Calculated properties

RPBE+D4 predicts that S at the coincidence interface between Ru(0001) and bilayer graphene (interfacial area of 0.82 nm² per solute, 13:16 surface-cell matching, rotated 13.9°, strains of -1% and -1% applied to the graphene) (remark: not checked against measurements; an idealized interface, with no sites tried inside the graphene; its dispersion energy is unsure; its electronic state is unsure) has a minimum segregation energy over all sites, relative to a substitutional site in bulk Ru (negative if bound) of -2.35 eV.
r²SCAN predicts that Mg at the (11-24)[1-100] symmetric tilt grain boundary of hcp Ru (solute coverage of one atom per 0.65 nm²) (remark: this method missed its lab check) has a minimum segregation energy over all sites, relative to a substitutional site in bulk Ru (negative if bound) of -1.04 eV.
RPBE gives Ta at the coincidence boundary between Ru (0001) and WC-prototype TaN (0001) terminated by N (one solute atom per 1.01 nm², with TaN strained 2.2% and 2.2% to fit a 16:13 surface-cell match at 13.9° rotation) (remark: not checked against measurements; an idealized interface, with no sites tried inside the TaN) a minimum segregation energy over all sites, relative to a substitutional site in bulk Ru (negative if bound) of -1.63 eV.
r²SCAN predicts that Au segregant at the Ti-terminated Ru(0001)/TiN(111) coincidence interface (solute replacing the most compressed Ru atom, one per 1.01 nm², 16:13 surface-cell coincidence, 13.9° rotation, strain on TiN 0.3% and 0.3%) (remark: not checked against measurements; an idealized interface, with no sites tried inside the TiN) has a ΔE_seg (bulk Ru substitutional reference, negative = exothermic segregation) of -0.09 eV.
r²SCAN predicts that Cl at the coincidence interface of Ru(0001) with N-terminated wurtzite AlN(000-1) (substituting on the most compressed Ru site, one solute atom per 0.76 nm², matched at 4:3 surface cells, rotated by 30°, AlN strained by 0.5% and 0.5%) (remark: not checked against measurements; an idealized interface, with no sites tried inside the AlN) has a ΔE_seg (bulk Ru substitutional reference, negative = exothermic segregation) of 0.03 eV.
GGA-PBEsol predicts that Ge at the coincidence-site interface formed by Ru(0001) and low (α) quartz SiO2(0001) with O termination (one solute atom per 0.82 nm², with SiO2 strained -0.9% and -0.9% to fit a 13:4 surface-cell match at 13.9° rotation) (remark: not checked against measurements; an idealized interface, with no sites tried inside the SiO2) has a minimum segregation energy over all sites, relative to a substitutional site in bulk Ru (negative if bound) of -1.19 eV.
RPBE gives the Ru(0001)/Ti(0001) coincidence interface with a solute Ni atom (one impurity atom per 1.01 nm², near-coincidence match of 16:13 surface cells, in-plane rotation 13.9°, misfit accommodated by straining the titanium 2.2% and 2.2%) (remark: not checked against measurements; an idealized interface, with no sites tried inside the Ti) a minimum segregation energy over all sites, relative to a substitutional site in bulk Ru (negative if bound) of -0.55 eV.